Formula  Case  Method  Remark  Result
beta-gallium oxide  Al replacing Ga next to Mg replacing Ga, charge 0, spin 1/2, on the Ga site with 6 O at a mean 2.00 Å and the Ga site with 6 O at a mean 2.00 Å, about C1 symmetry, nucleus: Al with 6 O at 1.88 to 2.00 Å, part of the defect, 2.0 Å from the atom with the most spin  r²SCAN on HSE06 geometries  -  quadrupole coupling eQVzz/h of ²⁷Al 3.80 MHz; net spin on the atom (in its Voronoi cell) -0.007 electrons
aqueous cleavage of the Si-O bond of Si-OH at a corner of the cube Si8O12, whose other corners bear H (a cluster model of SiO2) by acid hydrolysis with H3O⁺  3 additional explicit H₂O, etchant at 1 mol L⁻¹, associative reaction path  ωB97M-V/SMD//B3LYP-D4  this method missed its lab check; probably too high, as the hydronium must stay beside the bond  Gibbs energy barrier at 25 °C (largest rise from the reactants or any minimum reached first) 91.7 kJ/mol; log10 of the Eyring rate per bond in s⁻¹ (25 °C, 1 mol/L of etchant) -3.3; log10 of the second-order Eyring rate constant per bond in L mol⁻¹ s⁻¹ (25 °C, dilute limit) -3.3
gaseous YEt2(NH2)  name: amidodiethylyttrium  binary-encounter-Bethe (BEB) theory on G0W0 levels//ωB97X-D3(BJ)  not checked against measurements  total electron-impact ionization cross section at 50 eV 20.6 Å²; total electron-impact ionization cross section at 70 eV 21.3 Å²; total electron-impact ionization cross section at 100 eV 20.4 Å²; total electron-impact ionization cross section at 200 eV 15.9 Å²; total electron-impact ionization cross section at 500 eV 9.16 Å²; total electron-impact ionization cross section at 1000 eV 5.51 Å²
reaction Hf(MeCp)2* → Hf(MeCp)* + (MeCp)* on Hf/N-terminated HfN(100)  -  r²SCAN+rVV10//rev-vdW-DF2  the same calculation in rev-vdW-DF2 missed its lab check; only an estimate, as no saddle converged  activation barrier from the adsorbed reactant 0.57 eV